Calculated properties

crystal	space group	method	result
Co2CuAl	Fmmm	EAM (force field)	average volume per atom 12.5 Å³/atom
Al3IrTa2	P63/mmc, no. 194	GGA-PBEsol	formation energy -0.56 eV/atom